* CaCu5-type Cu$_5$Sr (P6/mmm), averaged over orientations, single crystal with fully diffuse surfaces: r²SCAN + a Boltzmann size-effect model (remark: not checked against measurements; its bulk resistivity comes from a calculation that missed its lab check) thin-film resistivity at 295 K and 5 nm thickness 23.8 μΩ·cm, thin-film resistivity at 295 K and 10 nm thickness 17.8 μΩ·cm, thin-film resistivity at 295 K and 20 nm thickness 14.5 μΩ·cm, thin-film resistivity at 295 K and 50 nm thickness 12.4 μΩ·cm